Computed values

| Compound | Symmetry | System | measured | Theory | Remark | Result |
|---|---|---|---|---|---|---|
| Ag<sub>2</sub>Au | I4/mmm | +3% biaxial strain in the (001) plane | - | GGA-PBEsol | doubtful | strain energy per atom 5.964 meV/atom |
| tripotassium orthovanadate (K<sub>3</sub>VO<sub>4</sub>) | I-42m | -2% biaxial strain in the (001) plane | - | r²SCAN | - | lowest zone-centre optic mode frequency (negative when imaginary) 51.46 cm-1; direction-averaged optical dielectric constant 2.493; zero-frequency electronic refractive index (directional average) 1.579; birefringence (n<sub>e</sub> − n<sub>o</sub>) 0.008 |
| TiMo<sub>3</sub> | Fm-3m | - | - | GGA-PBEsol | - | density of states within about 0.2 eV of the Fermi energy 0.778 states/eV per atom; avg. Fermi velocity v<sub>F</sub> 5.731 10⁵ m/s; free-carrier plasma energy averaged over all directions 7.523 eV; orientation-averaged ρλ product 6.555 10⁻¹⁶ Ω m²; total-energy difference E − E_Immm 23.76 meV/atom |
| Sc5InN6 | Pmmm | - | - | GGA-PBEsol | - | transverse acoustic velocity v<sub>T</sub> in polycrystalline form 5.335 km s⁻¹; θ<sub>D</sub>^el 779.7 K |
| aluminum orthoarsenate (AlAsO<sub>4</sub>) | I-4 | - | AlAsO4 (trigonal, P3121): bulk modulus 36 GPa | MACE-MPA-0 (machine-learned potential) | - | K<sub>0</sub> 22 GPa |
| SrRhGa | P4/nmm | - | - | MACE-MPA-0 (machine-learned potential) | - | enthalpy of formation -0.63 eV atom⁻¹ |
| KHg<sub>2</sub>BSe<sub>2</sub>S<sub>2</sub> | Pmn2<sub>1</sub> | - | - | SevenNet-l3i5 (machine-learned potential) | - | lowest zone-centre optic mode frequency (negative when imaginary) 20.22 cm-1 |
| Ta<sub>2</sub>WVC<sub>2</sub> | Pm | - | - | LAK | doubtful: it includes the strain energy of another functional's geometry | enthalpy of formation -0.49 eV atom⁻¹ |
| ordered K<sub>1.5</sub>Rb<sub>0.5</sub>Se<sub>0.5</sub>Te<sub>0.5</sub> | R3m | - | - | r²SCAN | doubtful | orientationally averaged effective hole mass (harmonic average) 2.346 m0 |
| Pb2NiF6 | P-3 | on the lattice of Sn2NiF6 | - | SCAN0 | - | calculated electronic band gap 6.82 eV |
| TlInMo<sub>2</sub>O<sub>8</sub> | P-3m1 | - | - | HSE06+BSE | - | E<sub>b</sub> (lowest direct exciton) 2.176 eV; lowest dipole-allowed exciton energy 4.122 eV; refractive index at 589 nm including excitonic effects 1.933 |
| WMo<sub>2</sub>Si<sub>6</sub> | C222 | - | - | HSE | - | calculated electronic band gap 0.42 eV |